{"compound": "Si", "space_group": "Fd-3m, No. 227", "system": "oxygen replacing silicon at the Frank partial dislocation bordering an inserted extra plane, Burgers vector 1/3⟨111⟩, line along ⟨110⟩, fault plane (111), core structure: 5/7 ring, with every atom fourfold, one defect per 15.4 Å of line", "method": "r²SCAN", "distance from O to its nearest atom (in the bulk, charge 0) [Å]": 1.69, "Löwdin charge of O (in the bulk, charge 0) [e]": -0.78, "relaxation volume (in the bulk, charge 0) [Å³]": -13.0}